formula & system & method & remark & ΔE_rxn (electronic) [eV] & Gibbs free energy of reaction at 200 °C and 1 bar partial pressure of each gas [eV] & Gibbs free energy of reaction at 300 °C and 1 bar partial pressure of each gas [eV] & Gibbs free energy of reaction at 400 °C and 1 bar partial pressure of each gas [eV] \\
\hline
reaction Ru(C2H5)Cp(CO)2(g) + 2/5 chd(g) → Ru(s) + 14/15 C6H6(g) + 19/10 C2H4(g) + 2 CO(g) & chd: 1,3-cyclohexadiene & r²SCAN+rVV10//rev-vdW-DF2 & this method missed its lab check, putting depositions too far uphill & 2.40 & -0.25 & -0.75 & -1.25 \\
the reaction Mo(CH2CHCH2)4(g) + 6 HCHO(g) → Mo(s) + 6 C2H2(g) + 6 CO(g) + 10 H2(g) & - & r²SCAN+rVV10//rev-vdW-DF2 & this method missed its lab check, putting depositions too far uphill & 17.38 & 4.78 & 2.64 & 0.48 \\
reaction Rh(acac)3(g) + 24 H2O(g) → Rh(s) + 15 CO2(g) + 69/2 H2(g) & acac: acetylacetonate & RPBE//rev-vdW-DF2 & this method missed its lab check, putting depositions too far uphill & 10.63 & -8.85 & -11.59 & -14.42 \\
reaction IrCl(CO)3(g) + 1/4 [AlH(CH3)2]2(g) → Ir(s) + 1/2 Al(CH3)Cl2(g) + 3 CO(g) + 1/2 CH4(g) & - & RPBE//rev-vdW-DF2 & this method missed its lab check, putting depositions too far uphill & 0.76 & -1.13 & -1.50 & -1.86 \\